crystal & space group & system & functional & remark & result \\
\hline
ScAl & Pm-3m & S migration by the interstitial mechanism & PBEsol + harmonic transition-state theory on rescaled r2SCAN geometries and vibrations & not checked against measurements; the whole cell distorts at a saddle, so it may depend much on the cell's size; most of the impurity would be trapped at vacancies, so a measured diffusivity would be lower & common logarithm of the diffusion constant in m² s⁻¹ at 100 °C -19.3; common logarithm of the diffusion constant in m² s⁻¹ at 400 °C -13.4; common logarithm of the diffusion constant in m² s⁻¹ at 800 °C -10.6; Arrhenius activation energy E$_a$ of diffusion at 400 °C 0.98 eV; log₁₀[D₀/(m² s⁻¹)] at 400 °C -6.0 \\
activated complex through which RuHCl$_3$ and SiH$_4$ exchange ligands in the gas phase to form RuH$_2$Cl$_2$ and SiH$_3$Cl & - & on the singlet potential energy surface & ωB97X-D3(BJ) & spin-contaminated & magnitude of the fragment spin population of reactant 1 0.01 \\
hydroxylated α-cristobalite SiO$_2$(101) (single silanols, 4.9 OH/nm²) & - & reaction O-H* + O-Mg(C5H5)* → (O)2Mg* + CpH (later ligand exchange; following O-H* + MgCp2 → O-Mg(C5H5)* + CpH; the grafted Mg is bonded to one O and one OH of the surface), cell area 1.63 nm² & HSE06-D3(BJ)//r2SCAN+rVV10 & may be largely strain & computed final-state band gap E$_g$ of the thin slab (with surface states, without any gas-phase product) 6.39 eV; slab HOMO energy vs. vacuum after reaction (any gas-phase product removed) -7.94 eV; lowest unoccupied eigenvalue of the final-state slab (E$_{vac}$ = 0, any gas-phase product removed) -1.56 eV \\
shorted capacitor of polar (Pca21) Hf0.5Zr0.5O2 (001) on Ti-ended TiN(111) and under Nb-ended NbN(111) & - & 8 cation planes thick, ordered alloy, rock-salt TiN and rock-salt NbN strained to fit the film, abrupt single-domain model, polarization counted from cubic fluorite, polarized toward the top interface & TASK on r2SCAN+rVV10 geometries & the same calculation in HSE06 missed its lab check; an electrode reconstructed; electrons in the film probably pin an interface's barrier & electron barrier Φ$_e$ at the interface with negative bound polarization charge 1.07 eV; φ$_{Bn}$ at the interface where P points from the film into the electrode 0.37 eV; depth of the valence-band maximum below the electrode Fermi level (P away from the interface) 4.25 eV; Φ$_p$ (P pointing toward the interface) 4.95 eV \\
In$_2$SSe (GaSe structure) bilayer, AbbA CbbC, layers ordered Se-In-In-S then S-In-In-Se going up & - & stacking order: bottom → top, anions: uppercase & HSE06 on r2SCAN+rVV10 geometries & not checked against measurements & computed E$_{gap}$ 2.1 eV \\
3C-SiC & F-43m & vacancy of Si next to interstitial H, in its lowest form at each charge & DD-r2SCAN & the spin is unsure; not checked against measurements & relaxation volume ΔV$_{rel}$ of the -1 charge state, Fermi energy at the valence band edge 3.1 Å³; relaxation volume ΔV$_{rel}$ of the -1 charge state, Fermi energy at the conduction band edge 3.4 Å³; gradient of formation energy against tensile biaxial strain, (001) plane, charge -1, p-type limit (E$_F$ at VBM) -61 meV/%; strain derivative of the defect formation energy for uniaxial stress along [110] (tensile strain positive), charge state -1, E$_F$ at the VBM, minimum over defect orientations -45 meV/%; formation energy change per unit tensile strain under [110] uniaxial stress, highest value over orientations, q = -1, E$_F$ at the valence band maximum -20 meV/% \\
TiO$_2$-terminated tetragonal SrTiO$_3$(001), initially clean, with 0.8 HF nm⁻² adsorbed & - & 1.21 nm² supercell & RPBE//r2SCAN+rVV10 & - & modification-induced vacuum level shift, measured against the potential deep inside the slab 0.39 eV \\
initially clean GaN(10-10) with 6.1 nm⁻² of N replaced, each by 3 F & - & removal of one surface atom as GaF3(g), 0.99 nm² supercell & RPBE//r2SCAN+rVV10 & not checked against measurements; a rebuilt layer, which a real surface needn't reach; an upper bound & removal energy of the most easily removed site found, with surface species providing any ligands 0.16 eV \\
Si(111), with one OH on each top Si atom & - & band of the O-H stretch of OH bonded to Si (3 modes per cell) at the reacting site after the step O-H* + SiMe3(NMe2) → O-SiMe3* + HNMe2, 1.2 nm² cell & r2SCAN+rVV10 & an idealized termination; the product may have lower forms & intensity-weighted mean harmonic frequency 3756 cm-1; anharmonic wavenumber estimated from a Morse potential 3565 cm-1; harmonic wavenumber with deuterium substituted for hydrogen 2735 cm-1 \\
diffusion of the pair of substitutional Sb and a vacancy on Si sites in bulk fluorite CoSi2 & - & - & RPBE & not checked against measurements & migration energy 1.55 eV \\
free-standing (101)-oriented anatase TiO$_2$ film (I41/amd, 6 cation layers thick) & - & 2×1 cell, bare, 1 Y_Ti + 1 H_i per 39 Å² cell, dopants in the outermost cation layer & r2SCAN+rVV10 & not checked against measurements & mean change on doping in the bond vectors of cation layer 1, counted from the face near the dopants 0.26 Å; mean change on doping in the bond vectors of cation layer 2, counted from the face near the dopants 0.07 Å; mean change on doping in the bond vectors of cation layer 3, counted from the face near the dopants 0.03 Å; mean change on doping in the bond vectors of cation layer 4, counted from the face near the dopants 0.01 Å; mean change on doping in the bond vectors of cation layer 5, counted from the face near the dopants 0.01 Å; mean change on doping in the bond vectors of cation layer 6, counted from the face near the dopants 0.01 Å \\
zinc-blende Si$_{0.5}$Ge$_{0.5}$ & - & complex formed by boron incorporated on the silicon sublattice and a silicon-site vacancy (BSi–VSi), ordered-alloy cell, N↑ − N↓ equivalent to 2 μB with defect charge -1 and 1 μB with defect charge -2 & r²SCAN & the spin is unsure; the pair isn't bound at some charges; from an extrapolated curve; such barriers missed their lab check, and real ones can be far lower & ΔE$_b$ for hole capture, q = -2 (classical, from potential energy curves along the configuration coordinate) 0.45 eV \\